Calculated properties

AuPtAgO$_{2}$ (C2/m, no. 12) by r²SCAN → magnetic moment per atom 0.01 μ_B/atom
ZrBaN$_{2}$ (I$\bar{4}$2d, no. 122) by diffusion Monte Carlo on cohesion (with LDA's fixed nodes, against r2SCAN) → change in cohesive energy on going from DFT to diffusion QMC 0.01 eV per atom
HfAg$_{2}$GeO$_{5}$ (P2$_{1}$/c, no. 14) by r²SCAN → ρ$_{calc}$ 7.62 g/cm³, energy above the convex hull of competing phases 34 meV per atom, cohesive energy 5.25 eV per atom
FeAgRbF$_{6}$ (P$\bar{4}$2$_{1}$m, no. 113) by r2SCAN+U → ρ$_{calc}$ 4.11 g/cm³, energy above the convex hull of competing phases 35 meV per atom
ZrCu$_{2}$O$_{4}$ (Imma, no. 74) by r²SCAN → largest atom-resolved magnetic moment 0.71 μB, magnetization 0.29 T, magnitude of the spin polarisation P at the Fermi energy 99 %, energy gain of the FM state over the most stable alternative spin configuration 10 meV per magnetic atom
HoGaAl (Cmcm), no spin by r²SCAN → ρ$_{calc}$ 7.18 g/cm³, total density of states (TDOS) at E$_{F}$ 0.418 per eV per atom
Sc$_{3}$Li$_{2}$AsS$_{4}$ (R$\bar{3}$m, no. 166) by r²SCAN → E$_{f}$ -1.86 eV per atom
Fe$_{2}$Ho$_{2}$Ge$_{2}$N (C2/m, no. 12) by r²SCAN → ρ$_{calc}$ 8.85 g/cm³, energy above the convex hull of competing phases 75 meV per atom, total density of states (TDOS) at E$_{F}$ 0.33 per eV per atom
Mn$_{5}$Nb$_{4}$Li$_{6}$H$_{30}$ (I$\bar{4}$, no. 82), double counting: fixed, bands: pbesol, kelvin: 600 by PBEsol+DMFT at 600 K with a fixed double counting, paramagnetic → PM-state E$_{gap}$ (DMFT) 0.0 eV, DMFT mass enhancement 1/Z 1.14, Sommerfeld coefficient γ per formula unit from DMFT 12.1 mJ/(mol K²), long-time local moment from DMFT 0.12 μB, maximum DMFT instantaneous local moment √⟨m_z²⟩ 1.70 μB
Zr3Cd2B4 (R-3m) by r²SCAN → magnetic moment per atom 0.00 μ_B/atom
MoTaRhO$_{7}$ (C222$_{1}$, no. 20), without spin polarization by r2SCAN+rVV10 → ρ$_{calc}$ 7.27 g/cm³, cohesive energy 6.17 eV per atom
HfCu$_{2}$O$_{3}$ (C2, no. 5) by PET-MAD, harmonic, on a structure that the potential relaxed and DFT didn't → lowest zone-center optical phonon frequency (MLIP, imaginary shown as negative) 14 cm⁻¹, ω$_{max}$(Γ) (MLIP, no LO-TO splitting) 759 cm⁻¹, MLIP-predicted frequency of the softest cell-doubling mode (negative for an unstable mode) -49 cm⁻¹, largest imaginary phonon frequency from a machine-learning potential (given as negative, 0 if none) -49 cm⁻¹, highest phonon frequency from a machine-learned interatomic potential 771 cm⁻¹
GeNb2O5 (P1) by r²SCAN → ρ$_{calc}$ 4.72 g/cm³, energy above the convex hull of competing phases 43 meV per atom, cohesive energy 6.35 eV per atom, total density of states (TDOS) at E$_{F}$ 0.04 per eV per atom
MgCaLi$_{2}$As$_{2}$ (F$\bar{4}$3m, no. 216) by HSE → calculated electronic band gap 2.14 eV
CrAgIn8 (Pm-3m) by r²SCAN → cell volume per atom 26.3 Å^3/atom
Au$_{3}$W$_{2}$P$_{5}$ (P2$_{1}$/m, no. 11) by r2SCAN+rVV10 → magnetic moment per atom 0.00 μ_B/atom